tantalum (Ta) (Im3̄m), randomly distributed Hf_Ta substitutional defects, concentration of 12.0 per 100 host sites by PBEsol -> r.m.s. atomic displacement √⟨u²⟩ relative to the lattice sites 0.06 Å, largest principal lattice strain in any cell vs. the perfect crystal at the same volume (±2 points) 0.4 %
cobalt disilicide (CoSi₂) (Fm3̄m), randomly distributed Ag_Co substitutional defects, Co-site fraction 36%, overall site fraction 12.1/100 by PBEsol -> r.m.s. atomic displacement √⟨u²⟩ relative to the lattice sites 0.23 Å, largest principal lattice strain in any cell vs. the perfect crystal at the same volume (±2 points) 2.1 %